First-principles data

Compound	Symmetry	System	Method	Remark	Lowest phonon scattering resonance frequency (sharp or broad) from phase-shift analysis [THz]
bixbyite In2O3	Ia-3	Zn_i, charge state +2	r²SCAN + T-matrix	not checked against measurements; the defect's scattering is probably a little low; a charged defect's resonance can depend on the cell's size	2.0
B3 AlSb	-	Mo_Al, charge state +1, 2 unpaired electrons	PBEsol (partly with r²SCAN force constants) + T-matrix	not checked against measurements; the defect's scattering is probably a little low; a charged defect's resonance can depend on the cell's size; leaves out scattering by the defect's spin or reorientation	1.6
β-Ga2O3	-	Au_Ga, oct. Ga site, charge state 0	PBEsol (partly with r²SCAN force constants) + T-matrix	not checked against measurements	3.0
cubic BN	-	As_N, neutral charge state	r²SCAN + T-matrix	not checked against measurements	8.7
cubic diamond (C)	-	N_C, charge state -1	PBEsol (partly with r²SCAN force constants) + T-matrix	not checked against measurements; from a small supercell, whose images affect the defect strongly	14
ZnInGaO4	R3m	Al_Ga, modeled as ordered, uncharged defect	HSE06 (partly with r²SCAN force constants) + T-matrix	not checked against measurements; the real, disordered material conducts heat much less well	5.0
zinc blende BP	-	As_B, neutral charge state	r²SCAN + T-matrix	not checked against measurements; rough, as its electronic state depends on the k-points	3.5
3C-SiC	F-43m	Gd on C's site, charge +3, Gd relaxed off the site	PBEsol (partly with r²SCAN force constants) + T-matrix	not checked against measurements; the defect's scattering is probably a little low; a charged defect's resonance can depend on the cell's size; from a small supercell, whose images affect the defect strongly	2.4
zinc blende AlP	F-43m	Sn_P, charge state +1, 2 unpaired electrons	r²SCAN + T-matrix	not checked against measurements; the defect's scattering is probably a little low; a charged defect's resonance can depend on the cell's size; leaves out scattering by the defect's spin or reorientation; rough, as its electronic state depends on the k-points	1.7
α-Ge	-	Cr_Ge, charge state -1, 3 unpaired electrons	PBEsol (partly with r²SCAN force constants) + T-matrix	not checked against measurements; leaves out scattering by the defect's spin or reorientation; from a small supercell, whose images affect the defect strongly; the host's gap nearly or wholly closes in this functional	1.1
monoclinic HfO2	P21/c	Sc_Hf, charge state -1	PBEsol (partly with r²SCAN force constants) + T-matrix	not checked against measurements; the defect's scattering is probably a little low; a charged defect's resonance can depend on the cell's size; the host's anharmonic force constants fit less well than usual	4.3
β-Si3N4	-	H_N, N 2c site on the threefold axis, +2 charge state	r²SCAN + T-matrix	not checked against measurements; the defect's scattering is probably a little low; a charged defect's resonance can depend on the cell's size; this method makes the pure crystal's conductivity far too high; rough, as a distortion around the defect is nearly unstable	4.4
wurtzite InN	P63mc	C on N's site, neutral, 1 unpaired electron	HSE06 (partly with r²SCAN force constants) + T-matrix	not checked against measurements; leaves out scattering by the defect's spin or reorientation; rough, as its electronic state depends on the k-points	5.7
tetragonal GeO2	-	In_Ge, charge state -1	r²SCAN + T-matrix	not checked against measurements; the defect's scattering is probably a little low; a charged defect's resonance can depend on the cell's size	3.3
rock salt MgO	-	S_O, neutral charge state	r²SCAN + T-matrix	not checked against measurements	7.0
wurtzite BeO	-	C_Be, charge state +2	HSE06 (partly with r²SCAN force constants) + T-matrix	not checked against measurements; the defect's scattering is probably a little low; a charged defect's resonance can depend on the cell's size	13